amorphous phase of In-Ga-Zn-O with 3:1:1 cation stoichiometry, O atom (bonded to 3 In and 1 Zn; 3.25 Å from the defect) at an O vacancy (charge +2; the missing O was bonded to 2 In and 2 Zn; nearest metals In at 2.2 Å, In at 2.3 Å, Zn at 2.4 Å, Zn at 2.8 Å and Zn at 3.0 Å) / r2SCAN (remark: not checked against measurements; a learned potential made the glass; without the cell's charged background, about 0.2 eV higher per unit of positive charge; with the core hole its sign may differ) / initial-state O 1s core-level binding energy shift relative to the O average in the defect-free film: -0.07 eV / O 1s binding energy shift without final-state effects, relative to the same atom in the absence of the defect: 0.19 eV
amorphous phase of In-Ga-Zn-O with 2:1:1 cation stoichiometry, O atom (bonded to 1 Ga and 3 Zn; 3.92 Å from the defect) at interstitial H (charge +1; as a hydroxyl; nearest metals Zn at 2.3 Å, Zn at 2.3 Å, In at 2.6 Å, Ga at 2.8 Å and In at 3.0 Å) / r2SCAN (remark: not checked against measurements; a learned potential made the glass; without the cell's charged background, about 0.2 eV higher per unit of positive charge; with the core hole its sign may differ) / initial-state O 1s core-level binding energy shift relative to the O average in the defect-free film: 0.68 eV / O 1s binding energy shift without final-state effects, relative to the same atom in the absence of the defect: 0.14 eV